formula	system	method	remark	density of states within about 0.2 eV of the Fermi energy [states/eV per atom]
NiGe	(001) film, about 9 Å thick	DFT (r2SCAN)	doubtful	0.455